## thermal ALD of Ru on Ru(10-15) from Ru(PhEt)(chd), then O3, then H2, doses: 10 Pa for 2 s then 100 Pa for 10 s then 100 Pa for 10 s, with 5 s purges, PhEt: ethylbenzene, chd: 1,3-cyclohexadiene
a mean-field microkinetic model on optB88-vdW//rev-vdW-DF2 (worse than guessing on published processes) results
remark: this model missed its lab check; every site acts as a step edge in the model; the precursor already loosens a ligand as it lands; the model has no sink for the precursor's carbon, so any that stays limits growth; unlimited, CVD-like growth from an endless supply of gas, with solid C favoured; not yet steady
net Ru loading per cycle at T = 200 °C: 0.56 atoms/nm²